Within r2SCAN, Al$_{5}$InP$_{2}$Sb$_{4}$ [Cm] is found to have a harmonic average of the effective mass of holes over crystal directions of 0.213 mₑ.
Within mBJ, hexagonal diamond silicon [P6$_{3}$/mmc] ([11$\bar{2}$0]–[0001] shear strain: +0.75%) is found to have a harmonic average of the effective mass of holes over crystal directions of 0.306 mₑ. In experiments on unstrained Si (Fd-3m), the hole mass is 0.5 m_e (density-of-states).
Within AM05, As$_{2}$CsMg$_{4}$P [P4/mmm] is found to have a harmonic average of the effective mass of holes over crystal directions of 1.044 mₑ, a G$_{VRH}$ of 21.20 GPa, a Young's modulus (Voigt–Reuss–Hill average) of 51.20 GPa, a C$_{11}$ of 82.28 GPa and a C$_{12}$ of 15.58 GPa.
Within mBEEF, CdMg$_{3}$P$_{3}$Rb [Pmm2] (remark: doubtful) is found to have a harmonic average of the effective mass of holes over crystal directions of 0.995 mₑ.
Within BEEF-vdW, Hf$_{2}$Se$_{6}$Te [P$\bar{3}$1m] is found to have a harmonic average of the effective mass of holes over crystal directions of 0.756 mₑ.
Within PBEsol, NaAlAg2Cl6 [R3] (at 6 GPa) is found to have a harmonic average of the effective mass of holes over crystal directions of 2.358 mₑ, a G$_{VRH}$ of 14.97 GPa, a Young's modulus (Voigt–Reuss–Hill average) of 41.47 GPa, a C$_{11}$ of 98.13 GPa and a C$_{12}$ of 67.58 GPa.
Within PBEsol, AlAs$_{2}$In$_{2}$P [P3m1] (pressurized to 6 GPa) is found to have a harmonic average of the effective mass of holes over crystal directions of 0.158 mₑ.
CoPTe [P2$_{1}$3] was studied in PBEsol, where its harmonic average of the effective mass of holes over crystal directions equals 0.335 mₑ, its G$_{VRH}$ equals 101.8 GPa, its Young's modulus (Voigt–Reuss–Hill average) equals 246.3 GPa, its C$_{11}$ equals 326.4 GPa and its C$_{12}$ equals 49.14 GPa.